First-principles data

| crystal | symmetry | system | theory | remark | result |
|---|---|---|---|---|---|
| wurtzite GaN | P63mc | Ni on Ga's site, charge -1, spin 1, about C1 symmetry, nucleus: Ga with 4 N at 1.90 to 1.96 Å, 3.17 Å from the atom with the most spin | DD-PBE0 on HSE06 geometries | - | e²qQ/h for ⁶⁹Ga -12.6 MHz; site spin magnetisation (Voronoi-cell integration) 0.002 electrons |
| beta-gallium(III) oxide | #12 | C interstitial (C_i), charge +3, spin 1/2, about Cs symmetry, nucleus: Ga with 6 O at 1.92 to 2.10 Å, 4.59 Å from the atom with the most spin | r2SCAN on HSE06 geometries | this charge is never the stable one | e²qQ/h for ⁶⁹Ga 14.1 MHz; site spin magnetisation (Voronoi-cell integration) 0.002 electrons |
| InGaZnO4 | P2/m | Al on Zn's site next to a vacancy of Zn, Ga and Zn ordered in rows, charge 0, spin 1/2, about C1 symmetry, nucleus: Ga with 5 O at 1.87 to 2.17 Å, 1.9 Å from the atom with the most spin | HSE06 | this charge is never the stable one | e²qQ/h for ⁶⁹Ga -11.6 MHz; asymmetry parameter of the electric-field-gradient (EFG) tensor 0.65; site spin magnetisation (Voronoi-cell integration) -0.009 electrons; l = 0 projected spin population in the atom's PAW sphere -0.006 electrons; l = 1 component of the spin population in the atom's PAW sphere -0.010 electrons; d-orbital spin population in the atom's PAW sphere 0.002 electrons |